First-principles data

crystal; space group; case; method; result
rutile RhO2; -; -; r²SCAN; calculated bandgap energy 0.00 eV
(001) TbScGe surface; I4/mmm; -; GGA-PBEsol; specific surface energy 0.94 J/m2
Y3TiN4; Cmmm; -; r²SCAN; average volume per atom 13.2 A^3/atom
Pd5CuP; P4/mmm; -; r²SCAN; "volumetric mass density 10.23 g/cm3; decomposition energy ΔE_d (compound minus competing phases) 11 meV per atom; atomization energy per atom 4.30 eV atom⁻¹; DOS at E_F 0.42 per eV per atom"
SrMgIn2; Pnma; -; r2SCAN+rVV10; enthalpy of formation -0.45 eV atom⁻¹
LaSiTe3; P21/c; temperature: 100; r²SCAN; c-axis phonon thermal conductivity κ_ph at T = 100 K (Boltzmann transport equation, r²SCAN meta-GGA) 2.29 W/mK
CaCuSeF; P4/nmm; -; r2SCAN+rVV10; calculated bandgap energy 1.87 eV
(100) CsSbS2 surface; P21/c; -; r2SCAN+rVV10; specific surface energy 0.18 J/m2
Ti2Ta2C3; C2/m; -; r²SCAN; "volumetric mass density 9.73 g/cm3; decomposition energy ΔE_d (compound minus competing phases) 21 meV per atom; atomization energy per atom 7.75 eV atom⁻¹; DOS at E_F 0.29 per eV per atom"
Ho10In3Bi3; P-62m; -; r2SCAN+rVV10; enthalpy of formation -0.72 eV atom⁻¹
ordered Mg0.8Cd0.2Te; P3m1; -; an independent-particle absorption spectrum (r2SCAN, shifted to G0W0's gap); "calculated energy of the absorption threshold above the fundamental gap 0.00 eV; 589 nm birefringence 0.011; refractive index at a wavelength of 589 nm 2.37"
Rb2MgTe2; Ibam; -; r²SCAN; magnetization M 0.00 μB/atom